Calculated properties

- reaction SiOCH3* → CH3O* + Si* on Si-terminated HfSi(210) (axes b < c < a): harmonic transition-state theory on r²SCAN+rVV10//rev-vdW-DF2 (remark: the same calculation in rev-vdW-DF2 missed its lab check on barriers) lg(k_fwd/s⁻¹) at 200 °C 8.2, lg(k_fwd/s⁻¹) at 300 °C 9.1, lg(k_fwd/s⁻¹) at 400 °C 9.8, 300 °C reverse rate constant per site at unit coverages, log10(k/s⁻¹) 5.3
- parallel bilayer of PtS2 in AbC CaB stacking, site order: bottom to top, uppercase = anion: r²SCAN+rVV10 (remark: not checked against measurements) relative energy with respect to AbC AbC stacking 100.16 meV per unit cell, distance from the top atomic plane of the lower layer to the bottom atomic plane of the upper layer 3.721 Å
- silanol-terminated SiO2 (α-cristobalite, (101) face) with 4.9 single ≡Si–OH sites per nm², C atom (in C3H7Cl2Si; bonded to 2 H, C and Si) of the adsorbed product of the step O-H* + Si(nPr)Cl3 → O-Si(nPr)Cl2* + HCl, θ = 0.61 nm⁻²: HSE06 ΔSCF on r²SCAN+rVV10 geometries (remark: its lab check passed, but had no case like this; the product may have lower forms) C 1s core-level binding energy (CLBE, from the surface's pre-adsorption vacuum level, aligned to one measured peak) 290.24 eV
- amorphous In-Ga-Zn oxide (In:Ga:Zn = 5:1:3), Zn atom (neighbours O at 2.02, 2.03, 2.10, 2.16 and 2.42 Å; H at 1.74 Å; nearest metal Zn at 2.98 Å; 1.74 Å from the defect) at interstitial H (charge 0; as H on metal; nearest metals Zn at 1.7 Å, In at 2.7 Å, In at 2.9 Å, Zn at 2.9 Å and In at 3.5 Å): DFT (r2SCAN) (remark: a learned potential made the glass; the structure isn't a minimum in HSE06; this form is never the stable one in HSE06) s-projected atomic spin population (PAW sphere) -0.001 electrons, atomic p spin population (PAW sphere) 0.014 electrons, on-site d spin population (PAW sphere) 0.069 electrons
- intermediate of the gas-phase ligand exchange Mo(CH2CHCH2)Cp(CO)2 + AlCl3 → MoCpCl(CO)2 + Al(CH2CHCH2)Cl2, singlet, both breaking and forming bonds present: ωB97X-D3(BJ) interatomic distance R(Mo-C) for the bond cleaved during the reaction 2.33 Å, molybdenum-carbon bond order from Mayer analysis for the bond that the reaction breaks 1.29, interatomic distance R(Al-Cl) for the bond cleaved during the reaction 2.26 Å, aluminum-chlorine bond order from Mayer analysis for the bond that the reaction breaks 0.65, molybdenum–chlorine distance for the bond that the reaction forms 2.54 Å, Mo-Cl Mayer bond order (bond formed by the reaction) 0.64
- Cl interstitial in 10:1:1 (In:Ga:Zn) amorphous In-Ga-Zn oxide, E_F = E_CBM, μ = ½E(Cl2): DFT (r2SCAN) (remark: a learned potential made the glass; not checked against measurements) formation energy spread (1σ) over sites at charge -1 0.57 eV
- zinc-blende InP (F-43m, cubic), W_In center: hybrid DFT (HSE06) ZPL for capture of a valence-band hole (initial charge state 0) 1.15 eV, reorganization energy for hole capture by the q = 0 defect 0.12 eV, PL band maximum ħω_max for radiative capture of a VBM hole in charge state 0 1.03 eV, emission linewidth at 300 K for hole capture by the 0 charge state 0.19 eV
- silicon (100)-(2×1) surface, dimer dangling bonds each saturated by one H, reaction Si-H* + BCl3 → Si-BCl2* + HCl (ligand exchange on a hydrogen-ended surface), surface supercell of 1.18 nm²: transition-state theory on HSE06-D3(BJ)//r²SCAN+rVV10 (remark: not checked against measurements) log rate (base 10, s⁻¹ per free site) with the gas at 1 Torr as the initial state, at 100 °C -13.0, log rate (base 10, s⁻¹ per free site) with the gas at 1 Torr as the initial state, at 200 °C -9.9, log rate (base 10, s⁻¹ per free site) with the gas at 1 Torr as the initial state, at 300 °C -7.8, log rate (base 10, s⁻¹ per free site) with the gas at 1 Torr as the initial state, at 400 °C -6.3, log₁₀ of the first-order rate constant for reaction from the adsorbed state, in s⁻¹, at 100 °C -6.6, log₁₀ of the first-order rate constant for reaction from the adsorbed state, in s⁻¹, at 200 °C -2.6
- Y-doped tetragonal (P42/nmc) ZrO2 with Y on 6.25% of cation sites and compensating vacancies on 1.56% of O sites, on a (111) polar-phase template at +3% epitaxial strain, in its own energetically favored orientation, one Zr30Y2O63 quasirandom configuration: r²SCAN+rVV10 (remark: the tetragonal cell is distorted, and is tetragonal only on average) average volume per cation 34.87 Å^3, average in-plane stress (positive = tensile, negative = compressive) 4.7 GPa
- gaseous CoCl2(OMe2)⁺, quintet, cation of: dichloro(dimethyl ether)cobalt: ωB97X-D3(BJ) Hirshfeld charge on Co 0.55 e, Hirshfeld charge q(Cl) per atom 0.01 e, Hirshfeld charge on the dimethyl ether ligand 0.43 e, Hirshfeld spin population on the Co atom 2.92, per-atom Cl Hirshfeld spin population 0.47, Hirshfeld spin population on the dimethyl ether ligand 0.14
- hydroxylated hexagonal La2O3(0001), with 10.0 OH per nm², Cl atom (in Cl3Hf; bonded to Hf) of the adsorbed product of the step O-H* + HfCl4 → O-HfCl3* + HCl, coverage 0.83 per nm²: r²SCAN ΔSCF on r²SCAN+rVV10 geometries (remark: not checked against measurements; one of several forms of this termination; the surface is metastable, as it has a lower form; the product may have lower forms) Cl 2p3/2 initial-state shift vs. Hf-bound Cl in HfCl4(g) -3.21 eV
- pristine TiN(100), RuO4 adsorbed on a full inhibitor layer of pyrrole (bound by pyrrole → C4H4N* + ½ H2; 3.9 per nm²), supercell area of 1.78 nm²: optB88-vdW//r²SCAN+rVV10 (remark: not checked against measurements; the inhibitors move aside, over an unknown barrier) molecular E_ads, negative for exothermic adsorption -4.89 eV
- the Σ59 (553)[1-10] symmetric tilt grain boundary in diamond-cubic Ge: DFT (r2SCAN) (remark: may depend on the cell's size) r_max of interstitial sites (site centre to nearest nucleus) 2.81 Å
- monoclinic HfO2 (P21/c), interstitial Cu, charge +2, spin 1/2, about Ci symmetry, nucleus: Hf with 7 O at 2.02 to 2.29 Å, 3.29 Å from the atom with the most spin, mean of 2 alike: DD-PBE0 on HSE06 geometries ∫(ρ↑ − ρ↓) dV over the atom's Voronoi cell 0.001 electrons
- reaction AuCl(N2)(g) + e⁻ → AuCl⁻(g) + N2⁺(g) + e⁻: B2GP-PLYP-D3(BJ)//ωB97X-D3(BJ) (remark: not checked against measurements) thermodynamic threshold (T = 0 K) 14.72 eV
- Zr4Al3 (P6/mmm, hexagonal), no deviation from stoichiometry: r²SCAN + transition-state theory with r²SCAN vibrations (remark: this method missed its lab check on diffusion in compounds; leaves out a mechanism that could be faster; uses lower magnetic states in which it wasn't relaxed; a lower path may exist) local Arrhenius slope −k_B ∂ln D/∂(1/T) at 300 °C for net-transport, non-tracer D of whole formula units within the basal plane 4.94 eV, log10 of the mass-transport (not tracer) diffusion coefficient of whole formula units in cm²/s at 100 °C in the basal plane -66.6, log10 of the mass-transport (not tracer) diffusion coefficient of whole formula units in cm²/s at 300 °C in the basal plane -43.4, log10 of the mass-transport (not tracer) diffusion coefficient of whole formula units in cm²/s at 400 °C in the basal plane -36.9, D_0 for net transport of whole formula units (not tracer), ⟂ c 1 cm²/s, ΔV* of the net-transport diffusivity of whole formula units (not tracer), in the basal plane 0.80 atomic volumes
- reaction Co(CH3CH(CH3)NCHCNCH(CH3)CH3)(iPr-dad)* → Co(iPr-dad)* + CH3CH(CH3)NCHCNCH(CH3)CH3* on Si-terminated CoSi2(111), iPr-dad: 1,4-diisopropyl-1,4-diazabutadiene: harmonic transition-state theory on optB88-vdW//rev-vdW-DF2 (remark: the same calculation in rev-vdW-DF2 missed its lab check on barriers; close to its periodic image, so may depend on the cell's size; the barrier may be too low, as DFT didn't follow the whole path; the barrier may be far too high, as the path may not begin at the reactant's lowest pose; DFT didn't follow the whole path) lg(k_fwd/s⁻¹) at 200 °C 4.8, lg(k_fwd/s⁻¹) at 300 °C 6.2, lg(k_fwd/s⁻¹) at 400 °C 7.1
- diamond (C), As_C-O_C associate, lowest-energy configuration for each charge state: DFT (r2SCAN) (remark: the pair may not be bound) lowest diagonal component of the elastic dipole tensor in its principal axes, for charge state +2 and a Fermi level at the valence band edge (positive if it swells the crystal) 24.0 eV, middle of the three eigenvalues of the elastic dipole P, charge state q = +2, Fermi level pinned at the VBM, P > 0 for expansion 36.2 eV, largest elastic dipole eigenvalue at charge +2, Fermi energy at the valence-band maximum (positive if the lattice expands) 55.1 eV
- a-InGaZnO (In:Ga:Zn = 4:2:3), In atom (bonded to 6 O; 2.61 Å from the defect) at interstitial H (charge -1; as a hydroxyl; nearest metals In at 2.6 Å, In at 2.7 Å, In at 3.0 Å, Zn at 3.0 Å and In at 3.2 Å): LAK on r²SCAN geometries (remark: such values missed their lab check, which had only other elements; a learned potential made the glass; metals trap two of the electrons, and in HSE06 such forms are almost never as stable as charge +1) quadrupole coupling constant C_Q of ¹¹⁵In 159 MHz
- [GaCl2(H2O)4]⁺ cation in water, six-coordinate octahedral, total spin 0: ωB97M-V/SMD//B3LYP-D4 with no outer waters Ga–Cl Wiberg BO 0.73, Ga–OH2 Wiberg bond index 0.35
- surface reaction Ta(CH3)3Cl2_ads → Ta(CH3)2Cl2_ads + CH3_ads on TaSi2(10-12), Si termination: RPBE//rev-vdW-DF2 energy of the activated complex relative to the reactant in the gas phase 1.19 eV
- fluorosilicate glass (SiOF) with 7% F (modelled as Si36F8O68), one triplet O2 molecule, at one cell's bottleneck, in a ring of 11 Si and 11 O atoms, centred 2.22 Å from the nearest atom of the undisturbed glass, closest contact O to O 2.60 Å: PBE0-D3(BJ) on r²SCAN+rVV10 geometries (remark: not checked against measurements; the glass is a bond-switching model; the search can miss sites where the gas takes an electron or reacts) percolation barrier for permeation through the glass, measured from the free gas 0.48 eV, energy barrier for diffusion along the easiest path through the glass (highest point minus lowest-energy site) 0.69 eV
- clean (110) facet of W, reaction [C2H5O]* + HfI4 → I* + [C2H5O]HfI3 at a full inhibitor layer of ethanol (bound by EtOH → C2H5O* + ½ H2; 6.7 per nm²), less one molecule per cell,, supercell area of 1.48 nm²: optB88-vdW//r²SCAN+rVV10 (remark: not checked against measurements; a lower path may exist; from a constrained structure, not a true saddle; the reference layer relaxed to a lower form; the top may be a constrained point on the way into the layer) ΔE‡ relative to the separated reactants 1.45 eV
- amorphous In-Ga-Zn oxide (In:Ga:Zn = 1:4:1), O atom (bonded to 2 Ga and 1 Zn at 1.85 to 2.00 Å), defect-free, quenched sample 2: DFT (r2SCAN) (remark: such values missed their lab check; a learned potential made the glass) NQCC C_Q for ¹⁷O 3.78 MHz, η_Q 0.06